Calculations on C16H11N3 (No. 2) (P = 1 GPa) with HSE06+D3 yield a longest distance from H to its first shell of neighbours of 1.083 Å and a change in volume of -7.088 %. With r2SCAN+D3(BJ), we obtain for C6H6O4 (No. 4) (P = 4 GPa) a longest distance from H to its first shell of neighbours of 1.090 Å and a change in volume of -15.44 %. Calculations on C6H6Se4 (No. 4) (P = 1.5 GPa) with HSE06+D3 yield a longest distance from H to its first shell of neighbours of 1.097 Å and a change in volume of -12.26 %. Calculations on C4H9NO4Se (Pc) (-0.8% biaxial strain in the (001) plane) with r2SCAN+D3(BJ) yield a longest distance from H to its first shell of neighbours of 1.092 Å and a strain normal to the (001) plane of 0.867 %. With r2SCAN+rVV10, we obtain for C10H10Br2N2Pd (No. 12) ((100) in-plane biaxial strain of -3%) a longest distance from H to its first shell of neighbours of 1.085 Å. With HSE06+D3, we obtain for C6H11NSe5 (No. 1) (P = 4 GPa) a longest distance from H to its first shell of neighbours of 1.502 Å and a change in volume of -18.01 %. Calculations on C14H4S12 (No. 2) ((001) in-plane biaxial strain of -1%) with r2SCAN+D3(BJ) yield a longest distance from H to its first shell of neighbours of 1.084 Å and a strain normal to the (001) plane of 0.741 %. Calculations on C52H46O4 (No. 2) (P = 3 GPa) with rVV10 yield a longest distance from H to its first shell of neighbours of 1.105 Å and a change in volume of -12.27 %. Calculations on GeH3Cl (No. 36) ((001) in-plane biaxial strain of +2%) with HSE06+D3 yield a longest distance from H to its first shell of neighbours of 1.516 Å and a strain normal to the (001) plane of -1.234 %. Calculations on C22H10Cl4N2 (No. 2) with r2SCAN+D3(BJ) yield a longest distance from H to its first shell of neighbours of 1.086 Å. With HSE06+D3, we obtain for C14H12Cl6Si2 (No. 2) a longest distance from H to its first shell of neighbours of 1.096 Å. Calculations on C11H20N2O3 (No. 1) (P = 2 GPa) with r2SCAN+D3(BJ) yield a longest distance from H to its first shell of neighbours of 1.095 Å and a change in volume of -9.964 %. Calculations on C14H9I (No. 62) with r2SCAN+D3(BJ) yield a longest distance from H to its first shell of neighbours of 1.084 Å. Calculations on C14H4Br10 (No. 2) (P = 1 GPa) with HSE06+D3 yield a longest distance from H to its first shell of neighbours of 1.090 Å and a change in volume of -9.086 %. With HSE06+D3, we obtain for C12H6N2O2S (P21/c) (at 4 GPa) a longest distance from H to its first shell of neighbours of 1.081 Å and a change in volume of -16.82 %. Calculations on C7H5NO5 (No. 2) ((001) in-plane biaxial strain of +0.75%) with HSE06+D3 yield a longest distance from H to its first shell of neighbours of 1.082 Å.